Simulation summary

formula, space group, system, method, remark, result
Pb2SnCd3As3Sb3, Cm, -, PET-OMat-S (machine-learned potential), -, aggregate shear-wave velocity VS 1.421 km/s; Debye temperature (elastic) 147.0 K
intermetallic YbAu2, I4/mmm, "(110) face, 12.9 Å slab", HSE06 hybrid DFT, -, calculated bandgap 0.00 eV
ScInAl2N4, C2/m, -, DFT (PBEsol), -, formation energy per atom -1.04 eV/atom
intermetallic Sr3Cu3Zn8, Immm, "aluminum incorporated on the zinc sublattice (AlZn) (4-fold site), 12.5% Al substitution", HSE06 hybrid DFT, -, DOS near EF (about ±0.4 eV) 0.348 states/eV per atom
WMo2Cr, P4mm, "(110) surface, 8.7 Å film", DFT (PBEsol), -, work function φ 4.75 eV
Ti2MoS6 (titanium molybdenum sulfide), -, two-dimensional crystal, DFT (PBEsol), "doubtful: the average over energy may be far from the value at the Fermi level itself, and can even change the other way", DOS near EF (about ±0.4 eV) 0.604 states/eV per atom
CoRhF6 (cobalt rhodium fluoride), R-3, "(11-20) face, 9.9 Å slab", r2SCAN meta-GGA, doubtful: the reference from which the result counts may be unsound, γ_surf 0.81 J m-2
ScZr3Zn8, P3m1, "neutral Sc-on-Zr antisite (next to 12 Zn and 4 Zr), 36-atom cell", HSE06 hybrid DFT, -, DOS near EF (about ±0.4 eV) 0.703 states/eV per atom
Al2PN, Cm, -, PET-MAD-S 1.6 (machine-learned potential), -, atomic volume 14.7 Å³/atom
Sc2Co3Ga, P63/mmc, -, DFT (PBEsol), -, calculated bandgap 0.00 eV
GaIn2Te2Se, C2, "iodine incorporated on the selenium sublattice (ISe), 1 out of 5", r2SCAN+D3(BJ)-ATM+SOC, doubtful: it includes the strain energy of another functional's geometry, substitution energy 0.18 eV
bixbyite manganese(III) oxide, Ia-3, "neutral oxygen vacancy (VO), calculated in a cell of 40 atoms", optB86b-vdW+U, -, calculated gap between the highest occupied and lowest unoccupied levels 0.000 eV
intermetallic Y4HfRh5, P4/mmm, "(110) face, 7.0 Å slab", r2SCAN meta-GGA, -, ⟨dNN⟩ 2.809 Å; film thickness t from the outermost nuclear positions 5.065 Å; minimum interatomic distance 2.618 Å
Ra2MgF6 (radium magnesium fluoride), I4/mmm, "(100) face, 6.1 Å slab", HSE12, -, IP 9.30 eV
B1 cadmium sulfide, -, "tin incorporated on the sulfur sublattice (SnS), 1 out of 16", DFT (PBEsol), "doubtful: the moment doesn't fit the electron count, so bands are partly filled on this k-mesh", calculated gap between the highest occupied and lowest unoccupied levels 0.000 eV
intermetallic Ta7Mo, Cmmm, "hafnium incorporated on the tantalum sublattice (HfTa) (next to 8 Ta), 14.3% Hf substitution", r2SCAN meta-GGA, -, "unit-cell edge length a 6.755 Å; unit-cell edge length b 13.04 Å; unit-cell edge length c 3.301 Å; ⟨dNN⟩ (dopant site, 8-fold coordination) 2.944 Å; relative change in volume per atom 2.754 %"
intermetallic NbAu2, P6/mmm, "palladium incorporated on the niobium sublattice (PdNb), 1 out of 9", HSE06 hybrid DFT, doubtful, substitution energy 0.74 eV
Rh2AgSe4 (rhodium silver selenide), I41/amd, "neutral rhodium interstitial (Rh_i), calculated in a cell of 28 atoms", HSE06 hybrid DFT, -, DOS near EF (about ±0.4 eV) 0.257 states/eV per atom
Ni2PdPtSiGe3, Pm, -, LAK, -, calculated bandgap 0.00 eV
intermetallic BaSr4Ca, Amm2, -, PET-OMAD-S (machine-learned potential), -, aggregate shear-wave velocity VS 1.449 km/s; Debye temperature (elastic) 129.5 K
YLiPo2, R-3m, -, HSE12, -, calculated Eg^dir 2.801 eV
intermetallic Mo2Pd10Cu3Ag, Amm2, -, r2SCAN meta-GGA, -, "DOS near EF (about ±0.4 eV) 0.715 states/eV per atom; energy of mixing ΔE_mix (reference states: MoPd5Ag2 and MoPd5Cu2, both in space group I4/mmm) 17.42 meV per atom"
ScAg2In, Fm-3m, "neutral Ag vacancy, 64-atom cell", r2SCAN meta-GGA, -, average displacement of first-nearest-neighbor atoms away from the defect site -0.082 Å; maximum atomic displacement in the host lattice 0.149 Å
Fe2Pt3, Fdd2, "(010) surface, 6.5 Å film", HSE06 hybrid DFT, -, magnetization M 1.56 Bohr magnetons per atom
PuOBr, P4/nmm, "(100) surface, 10.1 Å film", r2SCAN meta-GGA, doubtful: it includes the strain energy of another functional's geometry, γ_surf 0.65 J m-2
TiYSi2O7, C2, "neutral titanium interstitial (Ti_i), calculated in a cell of 33 atoms", TASK, -, total spin magnetic moment of the cell 5 Bohr magnetons; highest spin moment of any atom 1.376 Bohr magnetons
CsVSe2 (cesium vanadium selenide), C2/c, "(100) face, 10.5 Å slab", vdW-DF-cx, -, calculated bandgap 0.00 eV
Bi2OS2, -, two-dimensional crystal, HSE06 hybrid DFT, -, CBM depth below vacuum 3.07 eV
Al3As2Sb, Pmn21, "beryllium incorporated on the aluminum sublattice (BeAl) (next to 4 As), 1 out of 12", r2SCAN meta-GGA, -, "unit-cell edge length a 4.035 Å; unit-cell edge length b 12.40 Å; unit-cell edge length c 5.839 Å; ⟨dNN⟩ (dopant site, 4-fold coordination) 2.326 Å; relative change in volume per atom -2.333 %"
K2NaNbO4, I-4, "Rb dopant on a K site (site 2 of 2), 1 out of 10", optB88-vdW, doubtful: it includes the strain energy of another functional's geometry, substitution energy -0.44 eV
TiSnS4, P21/c, -, HISS, doubtful, calculated bandgap 0.38 eV
Sr2Cs2AsSb, P4mm, "neutral cesium vacancy (VCs) (9-fold site), calculated in a cell of 24 atoms", HSE06 hybrid DFT, "doubtful: the k-mesh, or the interpolation on it, may be too coarse", calculated largest energy gap near the Fermi level 1.548 eV